Computed values

Cs2CeBr6 (Fm-3m) was studied in r2SCAN, where its volume per atom equals 39.0 Å^3/atom. Within r2SCAN+rVV10, trigonal Th2CF2 (P-3m1, #164) is found to have a heat of formation of -2.48 eV atom⁻¹.